Calculated properties

| crystal | space group | case | method | remark | result |
|---|---|---|---|---|---|
| an isolated pair of neutral O atoms | - | lowest electronic state found, relative to the separate atoms | scalar-relativistic Hartree-Fock | not checked against measurements | potential energy of interaction with the atoms 0.8 Å apart 16.90 eV; potential energy of interaction with the atoms 0.9 Å apart 5.658 eV; potential energy of interaction with the atoms 1 Å apart 0.526 eV; potential energy of interaction with the atoms 1.1 Å apart -1.333 eV |
| gas-phase dissociative ionization e⁻ + YMeCl2 → YCl2⁺ + CH3 + 2 e⁻ | - | - | ωB97M-V//ωB97X-D3(BJ) | not checked against measurements | E<sub>th</sub> (thermochemical, 0 K) 9.53 eV |
| isolated Nb atom on defective free-standing ML 1H-WS<sub>2</sub> (one V_S, upper S sublayer) | - | adsorbed state for incidence from below | r2SCAN+rVV10 | - | Bader effective charge of Nb, positive for electron loss 1.14 e; Hirshfeld-partitioned spin magnetization on Nb 2.49 Bohr magnetons; total spin moment M<sub>tot</sub> 3 Bohr magnetons; r<sub>min</sub>(Nb–S) 2.38 angstrom; r<sub>min</sub>(Nb–W) 3.02 angstrom |
| a free-standing (110) film of 6 cation layers cut from tetragonal (P42/nmc) HfO2 | - | indexed on a 3.6 × 3.6 × 5.2 Å cell, with 1 × (3 O replaced by 2 N) on each face per 26 Å² cell | r2SCAN+rVV10 | not checked against measurements; it may have no barrier to the lower form; only metastable | surface energy γ (mean of both faces, relative to the crystal and free NH3 and H2O at 0 K) 5.31 J/m²; ΔE vs. bulk m-phase (P21/c) and free NH<sub>3</sub> and H<sub>2</sub>O at 0 K 1564.4 meV per cation; ΔE above the lowest-energy configuration found for the same film 48 meV per cation; vacuum-level difference ΔE<sub>vac</sub> between the two sides (absolute value) 0.00 eV |
| HCl-covered AlN(10-10) (6.5 HCl/nm², initially bare) | - | reaction HCl(g) → HCl(surface, split or whole), simulation cell with a 0.93 nm² cross-section parallel to the surface | RPBE//r2SCAN+rVV10 | not checked against measurements | avg. reaction energy, zero to current coverage -2.52 eV; avg. reaction energy, initial coverage 4.3 nm⁻², final coverage as stated -1.75 eV |
| wurtzite GaN | P6<sub>3</sub>mc | complex formed by a gallium vacancy and a boron dopant on a gallium site (V<sub>Ga</sub>–B<sub>Ga</sub>), N↑ − N↓ equivalent to 2 μB at q = -1 and 1 μB at q = -2 | HSE06 | such energies were too low in their lab check | photon energy of vertical emission on electron capture at charge -1, if radiative 0.76 eV; vertical photoionization energy for electron emission from charge state -2 1.91 eV; E<sub>em</sub> for hole capture at q = -2 (vertical, if radiative) 1.30 eV; vertical optical transition energy for hole ionization at q = -1 2.45 eV |
| t-ZrO<sub>2</sub> | - | magnesium dopant on a zirconium site (Mg<sub>Zr</sub>), μ<sub>i</sub> = μ<sub>i</sub>(pure element) for every species | HSE06 | a hybrid suits this metal reservoir poorly; not checked against measurements | midgap formation energy 4.45 eV; ground-state defect charge for E<sub>F</sub> − E<sub>V</sub> = E<sub>g</sub>/2 -2 e; defect formation energy of the +2 charge state for E<sub>F</sub> at the valence band edge 4.76 eV; defect formation energy of the 0 charge state for E<sub>F</sub> at the valence band edge 6.82 eV; defect formation energy of the -2 charge state for E<sub>F</sub> at the valence band edge 10.19 eV |
| gas-phase reaction SiBr3Cl → SiBr3 + Cl | - | - | ωB97M(2)//PBE0-D3(BJ) | not checked against measurements | reaction enthalpy at 298 K 441.2 kJ mol⁻¹ |
| bare ruthenium(0001) | - | reaction MoO2Cl2 → MoOCl2* + O* at a full inhibitor layer of butanethiol (bound by BuSH → C4H9S* + ½ H2; 5.7 per nm²), cell footprint 1.57 nm² | optB88-vdW//r2SCAN+rVV10 | not checked against measurements; the inhibitors move aside, over an unknown barrier; the top may be a constrained point on the way into the layer | transition-state energy relative to the separated reactants 1.28 eV; inhibitor-induced shift in transition-state energy (inhibited minus uninhibited surface, each at its best site) 3.75 eV |
| Si-rich a-SiN:H (13% H) containing one added Zn atom | - | charge state q = +2, electron chemical potential at midgap, average over the cells' most stable sites | r2SCAN | not checked against measurements; the glass is a bond-switching model; the glass settled further in some cells | heat of solution relative to bulk Zn 2.79 eV; solution energy referenced to the isolated Zn atom 1.31 eV |
| low-density amorphous InGaZnO<sub>4</sub> (5.53 g/cm³) | - | Ga atom (bonded to 4 O; 2.80 Å from the defect) at interstitial H (charge +1; as a hydroxyl; nearest metals In at 2.6 Å, In at 2.6 Å, In at 2.7 Å, Ga at 2.8 Å and Ga at 2.8 Å) | LAK on r2SCAN geometries | such values missed their lab check; a learned potential made the glass; includes a lasting rearrangement of the glass | ⁷¹Ga quadrupole coupling C_Q (eQV_zz/h) -14.9 MHz |
| C54 TiSi<sub>2</sub> | - | fluorine hopping between interstitial positions, path: the lowest for long-range travel along one line | r2SCAN | a rival form or path lies close; not checked against measurements | lowest eigenvalue of the saddle-point elastic dipole tensor relative to the orientation-averaged ground state (positive for lattice expansion) -5.8 eV; intermediate principal value of the saddle-point elastic dipole tensor relative to the orientation-averaged ground state (positive = expansive) 2.3 eV; ΔP<sub>max</sub>, largest principal elastic dipole of the transition state after subtracting the orientation-averaged ground-state dipole (positive for dilatation of the crystal) 4.2 eV |
| monoclinic Ga<sub>2</sub>O<sub>3</sub> | - | yttrium dopant on a gallium site (Y<sub>Ga</sub>), lowest-energy structure taken separately for each charge | HSE06 | not checked against measurements | formation energy change ΔE<sub>form</sub> of the defect in charge state 0 for a -1.5% hydrostatic change in cell volume 220 meV; formation energy change ΔE<sub>form</sub> of the defect in charge state 0 for a +1.5% hydrostatic change in cell volume -217 meV; strain-induced shift in formation energy under -2% in-plane biaxial strain on (001), charge state q = 0 452 meV; strain-induced shift in formation energy under +2% in-plane biaxial strain on (001), charge state q = 0 -463 meV; strain-induced shift in formation energy for charge state q = 0, uniaxial stress along [100], ε = -1% 48 meV; strain-induced shift in formation energy for charge state q = 0, uniaxial stress along [100], ε = +1% -48 meV |
| bare TiN(100) | - | O atom (bonded to C, and to Ti of the surface; O-C 1.17 Å, O-surface Ti 2.46 Å; one of 3 alike) of intact adsorbed Mo(CO)6, coverage 0.86 per nm² | PBEsol ΔSCF on r2SCAN+rVV10 geometries | its lab check passed, but had no case like this | O 1s binding energy (referenced to the Fermi level, calibrated to one measured line) 533.35 eV |
| the gas-phase ion-pair formation e⁻ + RuH2(PF3)4 → RuH2(PF3)3⁺ (rearranged) + PF3⁻ + e⁻ | - | - | PBE0-D3(BJ)//ωB97X-D3(BJ) | not checked against measurements | E<sub>th</sub> (thermochemical, 0 K) 10.19 eV |
| baddeleyite-type (P21/c) ZrO<sub>2</sub> with Si substituting 6.25% of the cations and uncompensated vacancies on 1.56% of the O sites | - | 0 GPa, Zr<sub>30</sub>Si<sub>2</sub>O<sub>63</sub> quasirandom supercell, single configuration | HSE06 on r2SCAN+rVV10 geometries | not checked against measurements | total energy difference with respect to the polar Pca2_1 polymorph -57.3 meV per formula unit |
| SiO<sub>2</sub>(101) surface in the α-cristobalite phase with a silanol number of 4.9 OH/nm² (single silanols) | - | etch step (*NH)(*O)2SiF + HF(g) + HF(g) → (*NH)(*O)SiF2 + *OH + HF(g) (HF breaking the Si-O back bond, with a second HF as the proton's relay; NH in place of one of the site's O neighbours), computational cell spanning 1.63 nm² in the surface plane | rev-vdW-DF2//r2SCAN+rVV10 | not checked against measurements | simultaneous adsorption energy of both reactant molecules (below zero when bound) -1.16 eV; net energy change from isolated reactants to isolated products 0.22 eV; overall reaction energy at the best site identified (reactants and products both separated) -0.33 eV; reaction energy before product desorption (relative to isolated reactants) -0.24 eV |
| cubic Al<sub>3</sub>Zr | - | (001) surface orientation, in-plane transport direction orthogonal to [100], no grain boundaries, purely diffuse surface scattering | r2SCAN + a Boltzmann size-effect model | not checked against measurements; its bulk resistivity comes from a calculation that missed its lab check | line resistivity at 295 K (5 nm CD, aspect ratio 1) 29.1 uOhm cm; line resistivity at 295 K (10 nm CD, aspect ratio 1) 19.4 uOhm cm; line resistivity at 295 K (20 nm CD, aspect ratio 1) 14.4 uOhm cm |
| gas-phase reaction [CdBr2]2 → 2 CdBr2 | - | - | a collision-limit estimate on r2SCAN-D4//PBE0-D3(BJ) | not checked against measurements | log10 of an upper bound on the high-pressure rate constant in s⁻¹ at 200 °C 6.4; log10 of an upper bound on the high-pressure rate constant in s⁻¹ at 300 °C 8.2; log10 of an upper bound on the high-pressure rate constant in s⁻¹ at 400 °C 9.4 |
| gaseous Fe(OH)(Me-amd) | - | name: (N,N'-dimethylacetamidinato)(hydroxo)iron | ωB97M-V without VV10//ωB97X-D3(BJ) | - | magnitude of the dipole moment 3.87 D |
| SiBrI<sub>3</sub>(a) → SiI<sub>3</sub>(a) + Br(a) on the Si-terminated (112) face of the tetragonal polymorph of WSi<sub>2</sub> | - | - | RPBE//rev-vdW-DF2 | the barrier may be far too high, as the path may not begin at the reactant's lowest pose; the saddle is mainly another motion than the bond's breaking; further bonds break past the saddle | apparent activation barrier, referenced to the gas-phase reactant 0.05 eV |
| hexagonal Ti | P6<sub>3</sub>/mmc | Al impurity | r2SCAN | this method missed its lab check on differences between solutes | Q<sub>vac</sub> (equilibrium, from the most stable site) 3.28 eV |
| the reaction CNH2* → NH2* + C* on Mo/N-terminated β-Mo2N(001) | - | - | r2SCAN+rVV10//rev-vdW-DF2 | not checked against measurements | reaction energy at infinite separation of the adsorbed species -0.96 eV |
| H_i in a-In-Ga-Zn-O (In:Ga:Zn = 3:1:1) | - | 168-atom cell, configuration 8, Fermi energy at the conduction band edge, ½H<sub>2</sub> reference | HSE06 (relaxed in HSE06) | a learned potential made the glass; not checked against measurements | defect formation energy at the lowest-energy site, q = +1 -1.53 eV; most-stable-site formation energy (charge -1, only hydridic H counted at -1) 1.08 eV; most-stable-site formation energy (charge -1, OH plus two adjacent trapped electrons) 0.20 eV |
| wurtzite Al<sub>0.67</sub>Sc<sub>0.33</sub>N with substitutional Ti (2.08% of cations) and substitutional C (2.08% of anions) | - | zero stress, single Al<sub>31</sub>Sc<sub>16</sub>TiCN<sub>47</sub> SQS, lowest-energy unconstrained switching path found, 48 f.u. reversed | HSE06 on r2SCAN+rVV10 geometries | - | calculated bandgap energy (at the transition state) 3.80 eV |
| bilayer of H-WSTe (S-W-Te from the bottom) on WSe2 midway between AbA BaB and AbA CbC stacking | - | bottom-up stacking notation, uppercase anions, strained into a commensurate 1×1 cell | RPA@PBEsol on r2SCAN+rVV10 geometries | not checked against measurements; sensitive to the layer spacing, which this method didn't relax | relative energy with respect to AbA BaB stacking 17.60 meV per unit cell |
| orthorhombic Ni<sub>2</sub>Si | Pnma | silicon vacancy (V<sub>Si</sub>) | r2SCAN + transition-state theory with r2SCAN vibrations | this method missed its lab check on diffusion in compounds | log10 D<sub>d</sub> ∥ b (defect diffusivity in cm²/s, T = 300 °C) -19.3 |
| 4H-SiC | P6<sub>3</sub>mc | silver interstitial defect (Ag<sub>i</sub>), in the lowest-energy configuration along its migration path | HSE06 | a rival form or path lies close; not checked against measurements | relaxation volume ΔV<sub>rel</sub> of the +1 charge state, Fermi energy at the valence band edge 18.4 Å^3; relaxation volume in charge state +1 with the Fermi level at the conduction band minimum 18.8 Å^3 |
| substrate-free brookite-type TiO<sub>2</sub> film ((100) orientation, 6 cation layers) | - | Miller indices referred to a 9.2 × 5.4 × 5.1 Å cell, 3 H<sub>2</sub>O adsorbed per 28 Å² surface cell on each side | PBEsol on r2SCAN+rVV10 geometries | the same calculation in r2SCAN+rVV10 missed its lab check | surface energy γ (mean of both faces, relative to the crystal and free H2O at 0 K) -0.68 J/m²; energy of adsorption on the initially bare film, per H<sub>2</sub>O (negative when energetically favoured) -0.977 eV |
| an adlayer of NH3 on Hf/N-terminated HfN(100) | - | 1.03 nm² cell | harmonic free energies on r2SCAN+rVV10//rev-vdW-DF2 | not checked against measurements; rough, and ignores reactions | equilibrium coverage at 200 °C and 10 Pa NH<sub>3</sub> 4.9 per nm²; equilibrium coverage at 300 °C and 10 Pa NH<sub>3</sub> 0.0 per nm²; equilibrium coverage at 400 °C and 10 Pa NH<sub>3</sub> 0.0 per nm² |
| F-doped anatase TiO<sub>2</sub> with 4 F substituting for O and 1 titanium vacancy per 16 formula units | - | minimum-energy configuration among those examined, symmetry C2, at zero applied stress, ideal anatase axes ordered a ≤ b | PBEsol | not checked against measurements | a-axis lattice constant 3.788 angstrom; lattice parameter b 3.788 angstrom; lattice parameter c 9.471 angstrom; V<sub>f</sub>.u. 33.97 Å^3; largest deviation of α, β or γ from 90° 0.1 degrees |
| ZrCp(NMe2)3 adsorbed on β-Si3N4(0001) with 6.0 OH and 6.0 NH per nm² | - | 0.67 intact molecules per nm² | r2SCAN+rVV10 | the surface is metastable, as it has a lower form; at best metastable, as a reacted form is lower in r2SCAN+rVV10 | distortion energy of the surface on adsorption 0.15 eV; adsorbate preparation energy 0.02 eV; interaction energy between the deformed adsorbate and the deformed surface -0.91 eV; non-local van der Waals contribution to the adsorption energy -0.57 eV |